Computed values

crystal, symmetry, case, method, remark, result
cubic diamond (C), -, Be_C–Ge_C pair, HSE06, -, E_bind (> 0 is attractive) for E_F at the VBM 3.22 eV; E_bind (> 0 is attractive) for E_F at midgap 1.31 eV; E_bind (> 0 is attractive) for E_F at the CBM -1.30 eV; E_bind (> 0 is attractive) for neutral pair from neutral constituents 3.31 eV
LiNb3O8, Cmcm, Mg on Li's site, HSE06, further charges may be stable, charge-state transition level (0/+) referenced to the VBM 4.08 eV; charge-state transition level (0/+) under the CBM 0.07 eV
(10-11)-oriented skutterudite Co2Ge3S3 surface, -, "outermost layer Ge2S2, subsurface GeS2 and, on the other side, outermost layer GeS2, subsurface Ge, pattern: 1 of 2 that end so", r²SCAN, -, averaged surface energy E_surf 1.04 J/m^2; average tensile surface stress (τ_11 + τ_22)/2 0.1 N/m
tetragonal Mg7NiO8, P4/mmm, -, r2SCAN+U, -, cell volume per atom 9.3 Å³ per atom
α-Al2O3, R-3c, C on Al's site next to Y on Al's site, PBE0, C_Al–Y_Al(-3) can rearrange into a lower defect; C_Al–Y_Al(-3) is lower with its parts further apart; C_Al–Y_Al(-3) has rearranged away from the named sites; C_Al–Y_Al(-4) has rearranged away from the named sites; the host may rearrange around C_Al–Y_Al(-4), charge-state transition level (4−/3−) referenced to the VBM 6.61 eV
tetragonal Ba3Sn2, P43212, "B_Sn, under the most favorable growth conditions for the defect", r2SCAN with HSE06 band edges, -, formation energy in the +3 charge state with the Fermi level at the valence band maximum 3.43 eV; formation energy in the +1 charge state with the Fermi level at the valence band maximum 3.10 eV; formation energy in the 0 charge state with the Fermi level at the valence band maximum 3.44 eV; formation energy in the -1 charge state with the Fermi level at the valence band maximum 4.02 eV
(11-1)-oriented monoclinic K6Si2OS6 surface, P21/c, "outermost layer half a layer of K, subsurface K, half a layer of K and S", r2SCAN+rVV10, -, γ_surf 0.38 J/m^2
(100)-oriented triclinic TlBi2Cl7 surface, P-1, "outermost layer Cl, subsurface Tl and Cl", r2SCAN+rVV10, -, γ_surf 0.23 J/m^2
orthorhombic Ca6Pd2Bi, Immm, -, r²SCAN, -, distance between nearest palladium atoms 2.73 Å; closest Ca–Pd contact distance 2.89 Å; closest Ca–Bi contact distance 3.31 Å
russellite Bi2WO6, -, "Vac_Bi, 4a (0.02, 0.08, 0), allowed μ_i giving the lowest defect ΔH_f", r2SCAN with HSE06 band edges, -, formation energy in the +3 charge state with the Fermi level at the valence band maximum 2.34 eV; formation energy in the +2 charge state with the Fermi level at the valence band maximum 2.21 eV; formation energy in the +1 charge state with the Fermi level at the valence band maximum 3.08 eV; formation energy in the 0 charge state with the Fermi level at the valence band maximum 4.76 eV; formation energy in the -1 charge state with the Fermi level at the valence band maximum 6.26 eV; formation energy in the -3 charge state with the Fermi level at the valence band maximum 8.11 eV
hexagonal YF3, P63/m, Cu_i, r2SCAN with HSE06 band edges, further charges may be stable, emission bandwidth at room temperature for electron capture by a center of charge +2 0.83 eV
La0.508Ca0.492, Fm-3m, randomly mixed alloy, r²SCAN, -, cell volume per atom 40.0 Å³ per atom
YGaS3, Ama2, "neutral Ga vacancy, Ga-rich", r2SCAN+rVV10, -, E_f 4.85 eV
rhombohedral Ba2CaC6O6N6, R-3, "Vac_N, reservoirs: phases into which the host would decompose", r2SCAN with HSE06 band edges, further charges may be stable, defect formation energy E^f for a mid-gap Fermi level 2.04 eV
Ta0.762Nb0.238Te2, C2/m, random alloy, r2SCAN+rVV10, -, ΔH_f -0.46 eV per atom
(110)-oriented orthorhombic CsZn2HP2O8 surface, Cmce, "outermost layer O (out of PO), subsurface O, P (out of PO) and O, from the bulk band edges", r²SCAN, -, ionisation energy 7.71 eV
rhombohedral RhGeTe3, R-3, O_Te, r2SCAN+rVV10 with HSE06 band edges, -, charge-state transition level (−/0) referenced to the VBM 0.41 eV; charge-state transition level (−/0) under the CBM 0.19 eV
Cu2MgSiSe3S, Cm, S vacancy, r2SCAN with HSE06 band edges, -, emission bandwidth at room temperature for electron capture by a center of charge +2 0.27 eV
Mn3Ni, P63/mmc, "(10-10) surface, ending in MnNi over 2 Mn", r²SCAN, -, outward displacement of the outermost Mn atoms relative to the slab centre 0.03 Å; outward displacement of the outermost Ni atoms relative to the slab centre -0.35 Å
1T-HfS2, P-3m1, "Dy on Hf's site, in the growth that favours it most", r2SCAN+rVV10 with HSE06 band edges, -, formation energy in the +1 charge state with the Fermi level at the valence band maximum 2.38 eV; formation energy in the 0 charge state with the Fermi level at the valence band maximum 1.69 eV; formation energy in the -1 charge state with the Fermi level at the valence band maximum 1.72 eV
monoclinic ZrO2, P21/c, La_Zr–N_O pair, r²SCAN, the host may rearrange around La_Zr–N_O(+4), E_bind (> 0 is attractive) for (La_Zr–N_O) (q = +4) formed from La_Zr (q = -1) + N_O (q = +5) 1.42 eV
SrTaF7, P21/m, Li on Sr's site, r2SCAN with HSE06 band edges, further charges may be stable, "zero-phonon line energy E_ZPL for capture of an electron by the defect with charge 0 5.16 eV; Franck–Condon relaxation energy on electron trapping by the 0 charge state 3.31 eV; mean phonon energy E_ph for capture of an electron by the 0 charge state 25 meV; lower bound to the Huang-Rhys S factor for electron capture at a centre in charge state 0 133.2; classical NMP barrier (e⁻ capture, initial charge state 0) 0.26 eV; emission maximum assuming radiative electron capture by a center of charge 0 1.85 eV"
orthorhombic Zn2SnO4, Cmmm, "F_O, 4j position, fractional coordinates 0, 0.28, 0.5, at the defect's most favourable allowed chemical potentials", r2SCAN with HSE06 band edges, -, formation energy in the +1 charge state with the Fermi level at the valence band maximum -2.25 eV; formation energy in the 0 charge state with the Fermi level at the valence band maximum 0.22 eV
(001)-oriented tetragonal LaMg2AuGa surface, I4mm, "outermost layer La, subsurface Ga", r²SCAN, -, electron work function 2.59 eV